Calculations on Hf2ZrTiN4 (space group C2/m) (-2% uniaxial strain along [100]) with DFT (r2SCAN) yield a mean atomic volume of 11.1 Å^3/atom.

Calculations on Hf2CoPd9 (space group P4/mmm) with DFT (PBEsol) yield a N(E) within ~0.4 eV of EF of 0.705 states/eV per atom, a near-EF spin polarization of -41.36 % and a largest single-site spin moment (m_max) of 2.123 μ_B.

With DFT (PBEsol), we obtain for Zn4HfGeO8 (space group C2/m) a computed bandgap energy of 1.40 eV.

With DFT (PBEsol), we obtain for FeCo3Pt (space group P21/m) (-0.75% biaxial strain in the (001) plane) a N(E) within ~0.2 eV of EF of 0.959 states/eV per atom, a near-EF spin polarization of -55.77 %, a largest single-site spin moment (m_max) of 2.659 μ_B, a strain energy Es of 1.401 meV per atom and a ⟨σ∥⟩ (tension positive) of -2.513 GPa.

Calculations on In5Te6 (space group C2/m) with r2SCAN+rVV10+SOC yield a mean atomic volume of 30.5 Å^3/atom.

Calculations on Pb4SeSTe2 (space group I-4) with DFT (r2SCAN) yield a conduction-band effective mass of 0.46 m₀.

Calculations on Ga3B2N4Sb (space group Cm) with DFT (r2SCAN) yield a volumetric mass density of 4.707 g/cm^3, an average nearest-neighbor distance of 1.787 Å, an a of 13.59 Å, a unit-cell edge length b of 2.768 Å, a c-axis length of 10.16 Å and a lattice parameter β (conventional cell) of 131.0 degrees.

With DFT (r2SCAN), we obtain for Co2Pt2Cu3 (space group I4mm) a largest single-site spin moment (m_max) of 2.179 μ_B.

Calculations on Zr4FeNiBi2 (space group Pm) with DFT (r2SCAN) yield a N(E) within ~0.2 eV of EF of 0.704 states/eV per atom.

With DFT (r2SCAN), we obtain for Li2CdSiSe4 (space group I-42m) a volumetric mass density of 4.088 g/cm^3, an average nearest-neighbor distance of 2.392 Å, an a of 5.752 Å, a c-axis length of 11.55 Å and an avg. NN distance at the Li site (4 neighbors) of 2.522 Å.

Calculations on C23H11F5O2S2 (space group P-1) (at 2 GPa) with PET-OMat-S+D3(BJ) (machine-learned potential) yield a minimum optical phonon frequency ω_min at the Γ point (imaginary modes negative) of 32.12 cm^-1.

Calculations on Ti2TaMoRh2 (space group P4mm) with DFT (r2SCAN) (remark: without LO-TO splitting) yield a highest phonon wavenumber at q = 0 (without LO–TO splitting) of 264 cm^-1.

Calculations on Al5NPAs3 (space group Imm2) with TASK (remark: doubtful) yield a conduction-band effective mass of 0.52 m₀.

Calculations on SnZn5Se2Te4 (space group P3m1) with DFT (r2SCAN) yield a mean atomic volume of 28.6 Å^3/atom.

Calculations on half-Heusler YNiBi (space group F-43m) with GW (G₀W₀@PBE) yield a computed smallest valence-to-conduction band gap at the same k-point of 0.814 eV.

With PET-OMat-S (machine-learned potential), we obtain for YMn3Ni2 (space group P6/mmm) (remark: not the ground state) a mean atomic volume of 14.5 Å^3/atom.

With MACE-MPA-0 (machine-learned potential), we obtain for RbNa2Bi (space group Cmcm) a Voigt–Reuss–Hill shear modulus of 5.80 GPa, an E_Hill of 14.45 GPa, a total-energy difference E − E_Fm-3m of -2.86 meV per atom, a Voigt-Reuss-Hill Poisson ratio ν_VRH of 0.246, a longitudinal acoustic velocity (polycrystalline average) of 2.272 km s⁻¹ and a polycrystalline shear wave velocity of 1.318 km s⁻¹.

With SOGGA, we obtain for Mg2Cd3S3Se2 (space group R3m) a computed bandgap energy of 0.90 eV.

Calculations on Ti8AgAuGa6 (space group I4/mmm) with DFT (PBEsol) yield a N(E) within ~0.4 eV of EF of 0.809 states/eV per atom.

Calculations on Y2AgCd (space group P4/mmm) (+3.6% biaxial strain in the (001) plane) with mBEEF yield a computed bandgap energy of 0.00 eV.

Calculations on Co3Ni (space group R-3m) with AM05 yield a mean atomic volume of 10.3 Å^3/atom.

With hybrid DFT (HSE06), we obtain for Ba2LaAcO4I2 (space group Amm2) a formation energy of -2.97 eV per atom.

Calculations on Cs4Ge2Cl4IBr3 (space group Amm2) with rSCAN (remark: doubtful: it includes the strain energy of another functional's geometry) yield a formation energy of -1.58 eV per atom.

Calculations on CrSnS2 (space group R-3m) (spins parallel) with hybrid DFT (HSE06) yield a net magnetic moment μ of 0.75 μB per atom.